GGA-PBEsol run on In5Ga2Te5Se2 (P1), neutral Se vacancy (next to 6 In), 42-atom cell finished: average displacement of first-nearest-neighbor atoms away from the defect site = -0.303 Å, largest displacement magnitude among host-lattice atoms = 0.891 Å
HSE06 hybrid DFT run on Ir2NiCu2Al3 (Cmm2) finished: DOS near EF (about ±0.4 eV) = 0.346 states/eV per atom
optPBE-vdW run on LaCrF6 (Fm-3m) (remark: doubtful) finished: conduction-band effective mass = 1.96 m_e
HSE06 hybrid DFT run on Sr8Bi4OF2 (I4/mmm), Ge replacing Bi (GeBi) (14-fold site), 1 of 8 replaced (remark: doubtful: a missing or small moment may come from starting with too little spin, or none) finished: calculated largest gap near EF = 1.139 eV, total spin moment per cell = 0.000 Bohr magnetons, largest local magnetic moment (spin contribution) = 0.000 Bohr magnetons
MACE-MPA-0 (machine-learned potential) run on Na2AgSbBr6 (R3), I replacing Br (IBr) (site 1 of 2), 1 of 24 replaced finished: substitution energy E_sub = 0.47 eV
AM05 run on CdSnAsSb (I212121), neutral Sb interstitial, 32-atom cell, from the pure elements (remark: doubtful: it includes the strain energy of another functional's geometry) finished: formation enthalpy = 2.23 eV
GGA-PBEsol run on Ca2LaFeO6 (R-3), Mn replacing Fe (MnFe), 1 of 4 replaced (remark: not the ground state) finished: substitution energy E_sub = -0.80 eV
GGA-PBEsol run on Ti5Ge3 (P6_3/mcm), Cd replacing Ge (CdGe), 1 of 12 replaced finished: substitution energy E_sub = 2.66 eV